Ta2Be in I4/mcm, partner: MgO(001); r2SCAN+rVV10; work of adhesion to the MgO(001) surface from r2SCAN with the rVV10 van der Waals correction: 1.84 J m⁻²; Wad/W_coh with MgO(001) (r²SCAN+rVV10): 0.27
Ti₃V₅C₃ in P4/mmm, #123, partner: MgO(001); r2SCAN+rVV10; work of adhesion to the MgO(001) surface from r2SCAN with the rVV10 van der Waals correction: 2.34 J m⁻²